Calculated properties

Q: What does r²SCAN give for ordered K0.5Li0.5Te (No. 194) (external pressure of 1.5 GPa)?
A: The wavenumber of the lowest-lying optical phonon at the Brillouin zone centre (negative if imaginary) is -40.89 1/cm.

Task: estimate the PBE+D3(BJ) result for tin tetrachloride (No. 13).
Answer: wavenumber of the lowest-lying optical phonon at the Brillouin zone centre (negative if imaginary) 42.31 1/cm, mean high-frequency relative permittivity 3.479 and static refractive index n(0) averaged over directions 1.865

Task: estimate the GGA-PBEsol result for ordered HgS0.5Se0.25Te0.25 (No. 156).
Answer: wavenumber of the lowest-lying optical phonon at the Brillouin zone centre (negative if imaginary) 10.70 1/cm

Task: estimate the SevenNet-l3i5 (machine-learned potential) result for Mn3AuZn2 (No. 164).
Answer: wavenumber of the lowest-lying optical phonon at the Brillouin zone centre (negative if imaginary) 48.57 1/cm

Task: estimate the GGA-PBEsol result for ordered Ta0.5Nb0.5P (No. 44) (+1% [100] uniaxial strain) (remark: doubtful: the k-mesh, or the interpolation on it, may be too coarse).
Answer: wavenumber of the lowest-lying optical phonon at the Brillouin zone centre (negative if imaginary) 160.7 1/cm

Q: What does PET-OMAD-S (machine-learned potential) give for AuCu2Cl3 (No. 156)?
A: The wavenumber of the lowest-lying optical phonon at the Brillouin zone centre (negative if imaginary) is -53.96 1/cm.

Q: What does GGA-PBEsol give for CuBS2 (No. 122) (+2.4% isotropic strain within the (001) plane)?
A: The wavenumber of the lowest-lying optical phonon at the Brillouin zone centre (negative if imaginary) is 89.72 1/cm, the mean high-frequency relative permittivity is 8.492 and the static refractive index n(0) averaged over directions is 2.914.

Q: What does GGA-PBEsol give for Hf2SnO6 (No. 164) (external pressure of 7.5 GPa)?
A: The wavenumber of the lowest-lying optical phonon at the Brillouin zone centre (negative if imaginary) is 93.68 1/cm.

Q: What does MACE-MPA-0 (machine-learned potential) give for Na2MnSnTe4 (No. 8)?
A: The wavenumber of the lowest-lying optical phonon at the Brillouin zone centre (negative if imaginary) is 33.36 1/cm.

Task: estimate the PBE+D3(BJ) result for ordered W0.5Mo0.5STe (No. 156) (+1.5% isotropic strain within the (0001) plane).
Answer: wavenumber of the lowest-lying optical phonon at the Brillouin zone centre (negative if imaginary) 30.52 1/cm

Task: estimate the PET-OMAD-S (machine-learned potential) result for ordered Ga0.8In0.2As (No. 160).
Answer: wavenumber of the lowest-lying optical phonon at the Brillouin zone centre (negative if imaginary) 34.66 1/cm

Q: What does GGA-PBEsol give for SrScC4 (No. 12)?
A: The wavenumber of the lowest-lying optical phonon at the Brillouin zone centre (negative if imaginary) is 130.4 1/cm.